ZnBa2SbO6 [R-3m, no. 166] was studied in DFT (r2SCAN), where its net magnetic moment μ equals 0.00 μ_B/atom.

C26H30N12O8 [P-1, no. 2] was studied in r2SCAN+rVV10, where its electron effective mass at 3° from the a axis equals 1.5 m₀, its electron effective mass in a direction tilted 6 degrees from the c axis equals 5.2 m₀ and its conduction-band effective mass along the ac-plane normal equals 25 m₀.

TiZrMg [Cmcm, no. 63] was studied in DFT (r2SCAN), where its dNN(Ti–Ti) equals 2.96 Å, its dNN(Mg–Mg) equals 2.97 Å and its Zr–Ti nearest-neighbor distance equals 2.97 Å.

Ga8Ni4Mg [I4/mmm, no. 139] was studied in DFT (r2SCAN), where its unscreened plasma frequency equals 4.67 eV, its Fermi-surface rms average of vF equals 5.38 ×10⁵ m/s, its bulk resistivity × electron mean free path equals 13.5 ×10⁻¹⁶ Ω m², its lowest free-carrier plasma energy equals 3.96 eV, its ωp,max equals 4.98 eV and its resistivity scaling figure of merit ρλ for the best axis equals 12.1 ×10⁻¹⁶ Ω m².

Within r2SCAN+rVV10, PuPbK2Se4 [P2/m, no. 10] is found to have an enthalpy of formation of -1.38 eV atom⁻¹.

ordered Nb3In0.75Ga0.25 [Pmmm, no. 47] was studied in DFT (r2SCAN), where its Fermi-level density of states equals 1.38 per eV per atom.

Within r2SCAN+rVV10, ZrAgFrSe3 [Cmcm, no. 63] is found to have a magnitude of the Zr quadrupole coupling constant of 17.9 MHz and a highest zero-field quadrupole resonance frequency of the Zr nuclei of 5.28 MHz.

Within r2SCAN+U, BaFe2P2O7F2 [Pmmn, no. 59] is found to have a net magnetic moment μ of 0.00 μ_B/atom.